r2SCAN+rVV10 gives ZrNi₃(0001) on CuAlS₂(103) a shortest distance across of 2.22 Å and an interface dipole of -0.85 eV.

r2SCAN+rVV10 gives Ir₃Si₄(100) on TlBr(100) a shortest distance across of 2.65 Å and an interface dipole of 1.43 eV.

r2SCAN+rVV10 gives I4/mmm NbPd3(112) on R-3m Sb2Te3(0001) a shortest distance across of 2.58 Å and an interface dipole of 0.54 eV.

r2SCAN+rVV10 predicts that Pd₇Se₂(10-1) on MoO₃(100) has a shortest distance across of 2.10 Å and an interface dipole of -1.56 eV.

r2SCAN+rVV10 predicts that TaNi₃(001) on SiO₂(101) [P4₁2₁2] has a shortest distance across of 1.97 Å and an interface dipole of -1.83 eV.

r2SCAN+rVV10 gives SrAg₅(11-21) on ZrS₃(001) a shortest distance across of 2.58 Å and an interface dipole of -1.39 eV.

r2SCAN+rVV10 predicts that Fm-3m TaN(100) on Pa-3 MgSe2(100) has a shortest distance across of 2.66 Å and an interface dipole of -2.19 eV.

r2SCAN+rVV10 predicts that CuCl(100) on SrBi₂Ta₂O₉(100) has a shortest distance across of 1.95 Å and an interface dipole of 0.47 eV.

r2SCAN+rVV10 predicts that Ibam Ti6Ge5(011) on R-3m KTbS2(10-14) has a shortest distance across of 2.44 Å and an interface dipole of 1.05 eV.

r2SCAN+rVV10 predicts that NiAs(10-10) on InP(110) has a shortest distance across of 2.32 Å and an interface dipole of 0.48 eV.

r2SCAN+rVV10 gives RhTe(10-10) on Ba₂ZnAs₂(010) a shortest distance across of 3.31 Å and an interface dipole of 2.06 eV.

r2SCAN+rVV10 gives RuAl(100) on hexagonal BN(0001) a shortest distance across of 2.23 Å and an interface dipole of 0.59 eV.